Simulation summary

LiTiPt2 (space group No. 139) by DFT-r2SCAN => root mean square Fermi velocity 5.82 10⁵ m/s, ωp,a 2.28 eV, ωp (E ∥ b) 2.28 eV, c-axis plasma energy ħω_p 7.35 eV
Ag2CdGeTe4 (space group Pc), temperature: 300 by DFT-r2SCAN => r2SCAN BTE lattice thermal conductivity along c at 300 K 0.87 W/m-K